First-principles data

[PBE] Mg4TiN4 in P-43m, C dopant on a N site, C doping level: 12.5%: cell length a = 4.879 Å, average distance from the dopant site to its 5 nearest neighbors = 2.210 Å, relative change in mean atomic volume = 2.124 %
[PBEsol] GeSi3O8 in Cmmm: cell length a = 5.990 Å, cell parameter along the b axis = 6.036 Å, cell parameter along the c axis = 5.467 Å
[r2SCAN] Pb3S2Se in I4/mmm, P substituting for S, 1 in 10: cell length a = 4.270 Å, cell parameter along the c axis = 18.05 Å, average distance from the dopant site to its 6 nearest neighbors = 2.921 Å, relative change in mean atomic volume = -0.750 %
[r2SCAN] WMo2 in P-3m1, Zr dopant on a W site, Zr doping level: 25%: cell length a = 4.500 Å, cell parameter along the c axis = 2.764 Å, average distance from the dopant site to its 8 nearest neighbors = 2.794 Å, relative change in mean atomic volume = 2.383 %
[PBE] Fe4Pt3Pd in Cmmm: cell length a = 5.446 Å, cell parameter along the b axis = 10.88 Å, cell parameter along the c axis = 3.765 Å
[PBE] Pb2SSe in R-3m, Te substituting for Se, 1 in 7: cell length a = 4.338 Å, cell parameter along the c axis = 21.30 Å, average distance from the dopant site to its 6 nearest neighbors = 3.200 Å, relative change in mean atomic volume = 1.242 %
[PBEsol] MnFe3N in R-3m: cell length a = 5.304 Å, cell parameter along the c axis = 6.478 Å, mass density = 7.463 g/cc, avg. NN distance r_NN = 2.028 Å, mean interatomic distance between manganese and its 12 nearest neighbouring atoms = 2.650 Å
[PBE] RuPtGeSi in P2_1: cell length a = 4.813 Å, cell parameter along the b axis = 4.851 Å, cell parameter along the c axis = 4.944 Å
[PBE] Mo6GaAs in Pm-3: cell length a = 4.958 Å
[PBEsol] InGa3N4 in Cm: cell length a = 12.05 Å, cell parameter along the b axis = 3.263 Å, cell parameter along the c axis = 5.673 Å, mass density = 6.395 g/cc, avg. NN distance r_NN = 1.967 Å, conventional unit cell angle β = 117.8 °
[PBEsol] Al2NP in P3m1, C dopant on a P site, 1 out of 9: cell length a = 3.409 Å, cell parameter along the c axis = 5.730 Å, average distance from the dopant site to its 4 nearest neighbors = 1.944 Å, relative change in mean atomic volume = -3.523 %
[r2SCAN] Pd2AuInSn in P3m1: cell length a = 4.459 Å, cell parameter along the c axis = 5.609 Å